crystal & space group & system & theory & remark & work function φ [eV] & measured \\
\hline
Ti5Si3 & P63/mcm & (10-10) surface, outer planes as cut: Si2/Si2/Ti2/Ti2 at depths of 0.0/1.4/1.8/2.3 Å & optB88-vdW//rev-vdW-DF2 & not checked against measurements & 5.2 & Ti5Si3 (P63/mcm): work function = 3.71 eV \\
Mg-doped Mo(110) with 0.25 ML Mg substituted in the surface layer & - & - & RPBE & the added element's arrangement is assumed & 4.2 & - \\
orthorhombic nickel monosilicide & Pnma & (201) face, outer planes as cut: Si/Ni/Si/Ni at depths of 0.0/0.4/0.5/0.6 Å, axes: 5.2 × 3.4 × 5.6 Å & optB88-vdW//rev-vdW-DF2 & not checked against measurements & 5.0 & NiSi (Pnma): work function = 4.82 eV \\
cubic nickel disilicide & Fm$\bar{3}$m & (100) face, outer planes as cut: Si2/Ni/Si2/Ni at depths of 0.0/1.4/2.7/4.1 Å & optB88-vdW//rev-vdW-DF2 & not checked against measurements & 5.0 & NiSi2 (Fm-3m): work function = 5.03 eV \\
cubic platinum dialuminide & Fm$\bar{3}$m & (210) face, outer planes as cut: Pt/Al2/Pt/Al2 at depths of 0.0/0.7/1.3/2.0 Å & RPBE//rev-vdW-DF2 & not checked against measurements & 4.2 & - \\
Si-doped Ir(111) with 0.25 ML Si substituted in the surface layer & - & - & DFT-PBEsol & the added element's arrangement is assumed & 5.4 & - \\
tetragonal titanium trialuminide & I4/mmm & (101) face, outer planes as cut: Al/Ti/Al/Al at depths of 0.0/0.9/1.8/2.6 Å, axes: 3.8 × 3.8 × 8.6 Å & optB88-vdW//rev-vdW-DF2 & not checked against measurements & 4.5 & - \\
epitaxial two-monolayer Co film constrained to the in-plane lattice of its Cu(100) substrate & - & - & DFT-PBEsol & the added element's arrangement is assumed & 4.6 & - \\
hexagonal vanadium disilicide & P6$_2$22 & (10$\bar{1}$2) face, outer planes as cut: V/VSi/Si/Si2 at depths of 0.0/0.4/0.8/1.2 Å & optB88-vdW//rev-vdW-DF2 & not checked against measurements & 4.3 & VSi2 (P6222): work function = 3.2 eV (298 K) \\
cubic tungsten & Im$\bar{3}$m & (5 5 $\bar{2}$)-oriented surface, unreconstructed, vicinal to (110) & DFT-PBEsol & not checked against measurements & 4.4 & - \\
Ru(0001) with a quarter monolayer of O & - & - & DFT-PBEsol & the added element's arrangement is assumed & 5.3 & - \\
tetragonal vanadium trialuminide & I4/mmm & (110) face, outer planes as cut: Al2/AlV/Al2/AlV at depths of 0.0/1.3/2.7/4.0 Å, axes: 3.8 × 3.8 × 8.3 Å & RPBE//rev-vdW-DF2 & not checked against measurements & 3.8 & - \\
tetragonal copper dialuminide & I4/mcm & (112) face, outer planes as cut: Al/Al/Al2Cu2/Al at depths of 0.0/0.8/1.4/2.1 Å, axes: 6.0 × 6.0 × 4.9 Å & RPBE//rev-vdW-DF2 & not checked against measurements & 4.1 & - \\
cubic nickel monoaluminide & Pm$\bar{3}$m & Al termination of the (100) surface, unreconstructed & RPBE on rescaled PBEsol geometries & not checked against measurements & 3.9 & - \\
(110) facet of Pd & - & - & RPBE & the slab's magnetism may be an artefact & 4.7 & - \\
cubic rhodium metal & Fm$\bar{3}$m & (11 $\bar{1}$ 1)-oriented surface, unreconstructed, vicinal to (100) & DFT-PBEsol & not checked against measurements & 5.1 & - \\